PET-MAD-S 1.6 (machine-learned potential) predicts that Ir₂Y₂Zn in Immm, no. 71 has a bulk modulus B0 of 117 GPa.
PET-OMAD-S (machine-learned potential) predicts that Ge₂La₃SiZn₃ in R32, no. 155 has a bulk modulus B0 of 74 GPa.
rVV10 predicts that AuHSe in P-1, no. 2 (remark: doubtful: it relaxed to a cell whose proportions differ from the given one's by over 8%) has a bulk modulus B0 of 22 GPa.
PET-OMAD-S (machine-learned potential) predicts that SrAuZn3 in I4mm has a bulk modulus B0 of 61 GPa.